Simulation summary

formula, symmetry, case, method, remark, result, experiment
AlIn3Ge2S2, C2, -, MACE-MPA-0 (machine-learned potential), -, lowest Γ-point phonon frequency excluding acoustic modes (imaginary reported as negative) 47.49 cm-1, -
sulfuric anhydride, P2_1/c, biaxially strained by +2% in the (010) plane, PET-OMAD-S+D3(BJ) (machine-learned potential), -, lowest Γ-point phonon frequency excluding acoustic modes (imaginary reported as negative) 35.42 cm-1, -
Cu2AlBSe4, I-4, +3% strain applied along the [001] axis, PET-MAD-S 1.6 (machine-learned potential), -, lowest Γ-point phonon frequency excluding acoustic modes (imaginary reported as negative) 69.94 cm-1, -
ZrSnO4, I-4m2, biaxially strained by +0.8% in the (001) plane, PET-OMat-S (machine-learned potential), -, "lowest Γ-point phonon frequency excluding acoustic modes (imaginary reported as negative) 134.1 cm-1; Tr(κ_L)/3 at 300 K 15.73 W m-1 K-1; lattice thermal conductivity perpendicular to the c axis at 300 K 18.66 W m-1 K-1; κ_L,c(300 K) 9.860 W m-1 K-1; Tr(κ_L)/3 at 300 K with zero isotopic mass variance 15.97 W m-1 K-1", -
InGaS2, I4/mcm, -, r2SCAN, doubtful, lowest Γ-point phonon frequency excluding acoustic modes (imaginary reported as negative) -62.53 cm-1, -
Mg2AgGaTe4, I-42m, +3% strain applied along the [001] axis, PET-OMAD-S (machine-learned potential), -, lowest Γ-point phonon frequency excluding acoustic modes (imaginary reported as negative) 45.03 cm-1, -
Hf3PdAg2, P4/mmm, -, PET-OMat-S (machine-learned potential), doubtful: it relaxed to a cell whose proportions differ from the given one's by over 8%, lowest Γ-point phonon frequency excluding acoustic modes (imaginary reported as negative) 55.41 cm-1, -
Sr2Mg2SiGe, P4mm, -1.5% strain applied along the [110] axis, HSE06, -, lowest Γ-point phonon frequency excluding acoustic modes (imaginary reported as negative) 94.62 cm-1, -
Ti7NbC4, R3m, -, GFN1-xTB (tight binding), -, lowest Γ-point phonon frequency excluding acoustic modes (imaginary reported as negative) 165.7 cm-1, -
InGa3P3Sb, R3m, biaxially strained by +0.5% in the (0001) plane, SevenNet-0 (machine-learned potential), -, lowest Γ-point phonon frequency excluding acoustic modes (imaginary reported as negative) 37.25 cm-1, -
Hg2Zn3S2Se3, R3m, -, PET-OMAD-S (machine-learned potential), -, lowest Γ-point phonon frequency excluding acoustic modes (imaginary reported as negative) 20.57 cm-1, -
MgBeSn2P2As2, P1, biaxially strained by +3% in the (001) plane, r2SCAN, -, lowest Γ-point phonon frequency excluding acoustic modes (imaginary reported as negative) 85.23 cm-1, -
SiTeS4, P2/m, -, rev-vdW-DF2, -, lowest Γ-point phonon frequency excluding acoustic modes (imaginary reported as negative) 103.9 cm-1, -
Cs2SrF4, I4/mmm, -, HISS+SOC, -, lowest Γ-point phonon frequency excluding acoustic modes (imaginary reported as negative) 17.23 cm-1, -
HgCd3S2Te2, P3m1, -, SevenNet-l3i5 (machine-learned potential), -, lowest Γ-point phonon frequency excluding acoustic modes (imaginary reported as negative) 20.80 cm-1, -
Ti4C2SnP, P-6m2, -, PET-OMAD-S (machine-learned potential), -, lowest Γ-point phonon frequency excluding acoustic modes (imaginary reported as negative) 85.24 cm-1, -
Ti6O, P-31m, +1.2% strain applied along the [0001] axis, GFN1-xTB (tight binding), -, lowest Γ-point phonon frequency excluding acoustic modes (imaginary reported as negative) 155.6 cm-1, -
NaCl-type strontia, -, biaxially strained by +0.8% in the (001) plane, r²SCAN+D3(BJ)-ATM, -, lowest Γ-point phonon frequency excluding acoustic modes (imaginary reported as negative) 202.2 cm-1; one-third of the trace of the high-frequency dielectric tensor 3.515; polarization-averaged long-wavelength refractive index 1.875; Δn (n_e − n_o) 0.002, "unstrained SrO (Fm-3m): electronic permittivity 3.31 (square of refractive index); unstrained SrO (rock-salt, Fm-3m): refractive index 1.856 (at 656 nm)"
SiGe, Amm2, +4.5% [100]/[001] shear strain, HSE06, -, lowest Γ-point phonon frequency excluding acoustic modes (imaginary reported as negative) 75.24 cm-1, -
Mg5NiO6, C2/m, -, r2SCAN, -, lowest Γ-point phonon frequency excluding acoustic modes (imaginary reported as negative) 235.4 cm-1, -
SrCu, R-3m, -, optB88-vdW, -, lowest Γ-point phonon frequency excluding acoustic modes (imaginary reported as negative) 73.73 cm-1, -
Hg7S2Se2Te3, C2/m, -, PBEsol, -, lowest Γ-point phonon frequency excluding acoustic modes (imaginary reported as negative) -51.68 cm-1, -
MgScTiCSn, Pmmm, +1.5% strain applied along the [010] axis, MACE-MPA-0 (machine-learned potential), -, lowest Γ-point phonon frequency excluding acoustic modes (imaginary reported as negative) 100.1 cm-1, -
L12 TiPd3, Pm-3m, +3% strain applied along the [111] axis, r2SCAN, -, lowest Γ-point phonon frequency excluding acoustic modes (imaginary reported as negative) 110.2 cm-1, -
Pb2CdSnSe4, R3m, "[0001] axis strained by +1.6%, remaining dimensions unchanged", r2SCAN, -, lowest Γ-point phonon frequency excluding acoustic modes (imaginary reported as negative) 31.41 cm-1, -
cinnabar-type mercuric selenide, -, biaxially strained by -1.5% in the (11-20) plane, rVV10, -, lowest Γ-point phonon frequency excluding acoustic modes (imaginary reported as negative) 30.39 cm-1, -
Rb2LuAgCl6, Fm-3m, -, HSE06, -, lowest Γ-point phonon frequency excluding acoustic modes (imaginary reported as negative) -47.68 cm-1, -
LaSi2, I41/amd, on the lattice of YSi2, PET-OMat-S (machine-learned potential), -, lowest Γ-point phonon frequency excluding acoustic modes (imaginary reported as negative) 117.0 cm-1, -
LaGaSe2, P2_1, biaxially strained by +1% in the (001) plane, PBEsol, -, lowest Γ-point phonon frequency excluding acoustic modes (imaginary reported as negative) 32.38 cm-1, -
V2In, I4/mmm, -3% biaxial strain in the (001) plane, N12, -, lowest Γ-point phonon frequency excluding acoustic modes (imaginary reported as negative) 155.1 cm-1, -
Nb2SiP, P4mm, -, HSE06, -, lowest Γ-point phonon frequency excluding acoustic modes (imaginary reported as negative) 95.53 cm-1, -
RbNaGe2H6, Pm, -, r2SCAN, -, lowest Γ-point phonon frequency excluding acoustic modes (imaginary reported as negative) 57.66 cm-1; one-third of the trace of the high-frequency dielectric tensor 3.356; polarization-averaged long-wavelength refractive index 1.832, -